Calculations on n-type conduction in ordered ZnTe0.5Se0.5 (space group P-4m2, No. 115) with HSE06+SOC yield a 600 K Seebeck coefficient when doped to 1e+18 carriers per cubic centimeter of -334 μV K⁻¹, a 600 K Seebeck coefficient when doped to 1e+19 carriers per cubic centimeter of -155 μV K⁻¹ and a 600 K Seebeck coefficient when doped to 1e+20 carriers per cubic centimeter of -54 μV K⁻¹.

Calculations on n-type conduction in CuAu-ordered CuInS2 (space group P-4m2, No. 115) with r2SCAN+SOC (remark: The undoped crystal's own electrons and holes change the coefficient by 10 μV/K or more up to 10¹⁸ per cm³ at 600 K and up to 10¹⁹ at 900 K, and the second set's often at heavier doping and lower temperature too. Those values hang on the gap, and on giving electrons and holes the same relaxation time. r2SCAN usually makes a gap too narrow. HSE06 gives these bands a gap of 1.12 eV) yield a 600 K Seebeck coefficient when doped to 1e+18 carriers per cubic centimeter of -207 μV K⁻¹, a 600 K Seebeck coefficient when doped to 1e+19 carriers per cubic centimeter of -133 μV K⁻¹ and a 600 K Seebeck coefficient when doped to 1e+20 carriers per cubic centimeter of -52 μV K⁻¹.

With r2SCAN+SOC, we obtain for n-type conduction in kravtsovite (PdAg2S) (remark: The undoped crystal's own electrons and holes change the coefficient by 10 μV/K or more up to 10²¹ per cm³ at 300 K, up to 10²¹ at 600 K and up to 10²¹ at 900 K, and the second set's often at heavier doping and lower temperature too. Those values hang on the overlap, and on giving electrons and holes the same relaxation time. r2SCAN can close a real gap. HSE06 gives these bands no gap) a 600 K Seebeck coefficient when doped to 1e+18 carriers per cubic centimeter of -3 μV K⁻¹, a 600 K Seebeck coefficient when doped to 1e+19 carriers per cubic centimeter of -3 μV K⁻¹, a 600 K Seebeck coefficient when doped to 1e+20 carriers per cubic centimeter of -3 μV K⁻¹ and a 600 K Seebeck coefficient when doped to 1e+21 carriers per cubic centimeter of -12 μV K⁻¹.

Calculations on n-type conduction in Hg3S2F2 (space group I213, No. 199) with HSE06+SOC yield a 600 K Seebeck coefficient when doped to 1e+18 carriers per cubic centimeter of -447 μV K⁻¹, a 600 K Seebeck coefficient when doped to 1e+19 carriers per cubic centimeter of -253 μV K⁻¹ and a 600 K Seebeck coefficient when doped to 1e+20 carriers per cubic centimeter of -93 μV K⁻¹.

With r2SCAN+SOC, we obtain for p-type conduction in LiErS2 (space group R-3m, No. 166) a 600 K Seebeck coefficient when doped to 1e+18 carriers per cubic centimeter of 659 μV K⁻¹, a 600 K Seebeck coefficient when doped to 1e+19 carriers per cubic centimeter of 461 μV K⁻¹, a 600 K Seebeck coefficient when doped to 1e+20 carriers per cubic centimeter of 266 μV K⁻¹ and a 600 K Seebeck coefficient when doped to 1e+21 carriers per cubic centimeter of 111 μV K⁻¹.

Calculations on electrons in ZnGa2Te3S (space group P1) with HSE06+SOC yield a 600 K Seebeck coefficient when doped to 1e+18 carriers per cubic centimeter of -419 μV K⁻¹, a 600 K Seebeck coefficient when doped to 1e+19 carriers per cubic centimeter of -233 μV K⁻¹ and a 600 K Seebeck coefficient when doped to 1e+20 carriers per cubic centimeter of -118 μV K⁻¹.

Calculations on p-type conduction in Ba10(PO4)6S (space group P-3, No. 147) with HSE06+SOC (remark: The holes are so heavy that they may hop rather than move in bands, which the calculation assumes) yield a 600 K Seebeck coefficient when doped to 1e+18 carriers per cubic centimeter of 738 μV K⁻¹, a 600 K Seebeck coefficient when doped to 1e+19 carriers per cubic centimeter of 539 μV K⁻¹, a 600 K Seebeck coefficient when doped to 1e+20 carriers per cubic centimeter of 340 μV K⁻¹ and a 600 K Seebeck coefficient when doped to 1e+21 carriers per cubic centimeter of 128 μV K⁻¹.

With HSE06+SOC, we obtain for n-type conduction in C4H6AgN3O3S (space group P-1, No. 2) a 600 K Seebeck coefficient when doped to 1e+18 carriers per cubic centimeter of -664 μV K⁻¹, a 600 K Seebeck coefficient when doped to 1e+19 carriers per cubic centimeter of -466 μV K⁻¹, a 600 K Seebeck coefficient when doped to 1e+20 carriers per cubic centimeter of -269 μV K⁻¹ and a 600 K Seebeck coefficient when doped to 1e+21 carriers per cubic centimeter of -81 μV K⁻¹.

With r2SCAN+SOC, we obtain for n-type conduction in Cu2MgSnTe4 (space group I-42m, No. 121) (remark: The undoped crystal's own electrons and holes change the coefficient by 10 μV/K or more up to 10¹⁹ per cm³ at 600 K and up to 10²⁰ at 900 K, and the second set's often at heavier doping and lower temperature too. Those values hang on the gap, and on giving electrons and holes the same relaxation time. r2SCAN usually makes a gap too narrow. HSE06 gives these bands a gap of 0.75 eV) a 600 K Seebeck coefficient when doped to 1e+18 carriers per cubic centimeter of -136 μV K⁻¹, a 600 K Seebeck coefficient when doped to 1e+19 carriers per cubic centimeter of -272 μV K⁻¹, a 600 K Seebeck coefficient when doped to 1e+20 carriers per cubic centimeter of -145 μV K⁻¹ and a 600 K Seebeck coefficient when doped to 1e+21 carriers per cubic centimeter of -67 μV K⁻¹.

Calculations on n-type conduction in KAsOF4 (space group P21/c, No. 14) with r2SCAN+SOC yield a 600 K Seebeck coefficient when doped to 1e+18 carriers per cubic centimeter of -561 μV K⁻¹, a 600 K Seebeck coefficient when doped to 1e+19 carriers per cubic centimeter of -364 μV K⁻¹, a 600 K Seebeck coefficient when doped to 1e+20 carriers per cubic centimeter of -177 μV K⁻¹ and a 600 K Seebeck coefficient when doped to 1e+21 carriers per cubic centimeter of -47 μV K⁻¹.

Calculations on holes in WS2 (space group P-6m2) with HSE06+SOC yield a 600 K Seebeck coefficient when doped to 1e+18 carriers per cubic centimeter of 524 μV K⁻¹, a 600 K Seebeck coefficient when doped to 1e+19 carriers per cubic centimeter of 327 μV K⁻¹, a 600 K Seebeck coefficient when doped to 1e+20 carriers per cubic centimeter of 148 μV K⁻¹ and a 600 K Seebeck coefficient when doped to 1e+21 carriers per cubic centimeter of 67 μV K⁻¹.

With HSE06+SOC, we obtain for p-type conduction in ordered GeSe0.5S1.5 (space group Cm, No. 8) a 600 K Seebeck coefficient when doped to 1e+18 carriers per cubic centimeter of 752 μV K⁻¹, a 600 K Seebeck coefficient when doped to 1e+19 carriers per cubic centimeter of 553 μV K⁻¹, a 600 K Seebeck coefficient when doped to 1e+20 carriers per cubic centimeter of 356 μV K⁻¹ and a 600 K Seebeck coefficient when doped to 1e+21 carriers per cubic centimeter of 165 μV K⁻¹.

Calculations on n-type conduction in normal spinel Mg2TiO4 with r2SCAN+SOC (remark: The electrons are so heavy that they may hop rather than move in bands, which the calculation assumes) yield a 600 K Seebeck coefficient when doped to 1e+18 carriers per cubic centimeter of -923 μV K⁻¹, a 600 K Seebeck coefficient when doped to 1e+19 carriers per cubic centimeter of -725 μV K⁻¹, a 600 K Seebeck coefficient when doped to 1e+20 carriers per cubic centimeter of -526 μV K⁻¹ and a 600 K Seebeck coefficient when doped to 1e+21 carriers per cubic centimeter of -328 μV K⁻¹.

Calculations on p-type conduction in La2MgZnS5 (space group Cmc21, No. 36) with r2SCAN+SOC yield a 600 K Seebeck coefficient when doped to 1e+18 carriers per cubic centimeter of 623 μV K⁻¹, a 600 K Seebeck coefficient when doped to 1e+19 carriers per cubic centimeter of 427 μV K⁻¹, a 600 K Seebeck coefficient when doped to 1e+20 carriers per cubic centimeter of 244 μV K⁻¹ and a 600 K Seebeck coefficient when doped to 1e+21 carriers per cubic centimeter of 94 μV K⁻¹.

Calculations on p-type conduction in BaGe (space group Cmcm, No. 63) with HSE06+SOC yield a 600 K Seebeck coefficient when doped to 1e+18 carriers per cubic centimeter of -11 μV K⁻¹, a 600 K Seebeck coefficient when doped to 1e+19 carriers per cubic centimeter of -10 μV K⁻¹, a 600 K Seebeck coefficient when doped to 1e+20 carriers per cubic centimeter of -7 μV K⁻¹ and a 600 K Seebeck coefficient when doped to 1e+21 carriers per cubic centimeter of 14 μV K⁻¹.

With r2SCAN+SOC, we obtain for electrons in SnW2O8 (space group P2/c) a 600 K Seebeck coefficient when doped to 1e+18 carriers per cubic centimeter of -591 μV K⁻¹, a 600 K Seebeck coefficient when doped to 1e+19 carriers per cubic centimeter of -394 μV K⁻¹, a 600 K Seebeck coefficient when doped to 1e+20 carriers per cubic centimeter of -210 μV K⁻¹ and a 600 K Seebeck coefficient when doped to 1e+21 carriers per cubic centimeter of -75 μV K⁻¹.